Simulation summary

Task: estimate the r2SCAN result for CdO [Fm-3m] (remark: without scattering by electrons).
Answer: r2SCAN phonon thermal conductivity in the a direction at 300 K from Boltzmann transport theory 11.67 W/(m·K), r2SCAN lattice thermal conductivity κL in the b direction at 300 K from the phonon Boltzmann equation 11.67 W/(m·K), κL,c(300 K) from DFT (r2SCAN) + phonon BTE 11.67 W/(m·K), directionally averaged lattice thermal conductivity κl at 300 K for a monoisotopic composition (Peierls–Boltzmann equation, r2SCAN) 11.87 W/(m·K) and max. principal κL (300 K, BTE, r2SCAN) 11.67 W/(m·K)

Task: estimate the r2SCAN result for ordered ZnSe0.2S0.8 [I-4].
Answer: average volume per atom 20.2 A^3/atom

Task: estimate the r2SCAN result for a (10-12)-oriented δ-WN surface [P-6m2].
Answer: γ_surf 1.31 J m-2

Task: estimate the r2SCAN+D4 result for ZrTe [P4/nmm].
Answer: modulus of rigidity (G) 35 GPa and Young's modulus E 86 GPa

Task: estimate the HSE06 result for IrPTe [P213].
Answer: magnetization M 0.00 μB/atom

Q: What does r2SCAN give for U4PdGa12 [Im-3m]?
A: The ΔHf is -0.48 eV per atom.

Task: estimate the r2SCAN result for Cr2SiB2 [Cmmm].
Answer: average volume per atom 8.8 A^3/atom

Task: estimate the r2SCAN+rVV10 result for AgRh2Ir3Sb4Te8 [P-3].
Answer: magnetization M 0.00 μB/atom

Q: What does r2SCAN+rVV10 give for TlAgBi2SnSe2S3 [P3m1]?
A: The average volume per atom is 26.4 A^3/atom.

Task: estimate the r2SCAN result for MgTi(BO3)2 [R-3].
Answer: mean linear thermal expansion coefficient at 300 K within the full quasi-harmonic approximation (r2SCAN) 7.7 10⁻⁶/K, degree of cancellation of the positive thermal expansivity contribution by negative-γ phonon modes at T = 300 K (r2SCAN meta-GGA) 0.00 % and κ_lat/α_linear (r2SCAN, 300 K) 1.72 MW/m

Task: estimate the r2SCAN result for CaF2-type PtAl2.
Answer: incompressibility 143 GPa

Task: estimate the r2SCAN result for the (001) surface of Y2Au6In [I4/mmm].
Answer: E_vac − EF 4.28 eV

Task: estimate the r2SCAN result for Be6SiO8 [P-42m].
Answer: incompressibility 195 GPa

Task: estimate the a learned potential, on a structure that the potential relaxed and DFT didn't result for ordered Hf0.5Zr0.5Cu [P1].
Answer: volume after relaxation with a machine-learning interatomic potential instead of DFT 17.00 A^3/atom, MLIP formation energy (MLIP-relaxed structure, no DFT relaxation) -0.111 eV per atom and MLIP energy above competing phases (MLIP-relaxed structure, no DFT relaxation) 29 meV atom⁻¹

Task: estimate the r2SCAN+rVV10 result for In4Al15BAs20 [P1].
Answer: ΔHf -0.50 eV per atom

Q: What does r2SCAN+rVV10 give for BaSe2 [C2/c]?
A: The ΔHf is -1.63 eV per atom.

Q: What does Slack's formula on r2SCAN's elastic constants give for Be2SnGeP4 [P-4m2]?
A: The phonon thermal conductivity at T = 300 K (Slack model) is 21.3 W/(m·K).

Task: estimate the r2SCAN, for the best-conducting or the mean polarisation result for Mg4Ti2O3N3 [P-3m1] (remark: above a zero of ε1 at 1.13 eV that is too damped to count).
Answer: Epl of the lowest plasmon mode (best-conducting or average polarization) 17.34 eV

Task: estimate the r2SCAN+rVV10 result for BiInS [C2/m].
Answer: incompressibility 19 GPa

Task: estimate the r2SCAN result for a (211)-oriented V6IrSi surface [Pm-3].
Answer: E_vac − EF 4.26 eV

Task: estimate the Boltzmann equation in PET-MAD, on a structure that the potential relaxed and DFT didn't result for Zn2GaO2N [P3m1] (temperature: 300).
Answer: isotropic average of the lattice thermal conductivity κl at 300 K from MLP-based BTE calculations 40.77 W/(m·K), lattice contribution to the thermal conductivity at 300 K, maximum over all directions (Boltzmann transport, machine-learnt potential) 45.60 W/(m·K), lowest directional lattice thermal conductivity at 300 K from the Boltzmann transport equation with a machine-learning interatomic potential 31.12 W/(m·K), max-to-min anisotropy ratio of the phonon thermal conductivity at 300 K from BTE calculations with a machine-learned force field 1.47, average isotopically pure lattice thermal conductivity at 300 K (BTE, machine-learning potential) 44.52 W/(m·K) and avg. phonon linewidth/frequency (300 K, BTE, ML potential) 0.73 %

Task: estimate the r2SCAN result for MnF2 [Pa-3].
Answer: ΔHf -2.88 eV per atom
Experiment gives MnF2 (P42/mnm) a formation enthalpy of -189 kcal/mol, or -2.73 eV/atom (single crystal, 298 K).

Q: What does r2SCAN+rVV10 give for Sr2CaP2 [Cmc21]?
A: The magnetization M is 0.00 μB/atom.

Task: estimate the HSE06 result for Ca16Zr6TiSn9N32 [C2/m] (carriers: electrons).
Answer: smallest principal electron effective mass (HSE06) 0.31 m_e, effective mass m* of electrons along the axis of largest mass from the HSE06 hybrid functional 0.61 m_e, assured m*_DOS,e (HSE06) 1.07 m_e, electron Fermi-surface complexity factor calculated with the HSE06 hybrid functional 3.5, assured n-type complexity factor calculated with the HSE06 hybrid functional 3.5 and HSE06 minimum direct CB1–CB2 splitting near the CBM 0.00 eV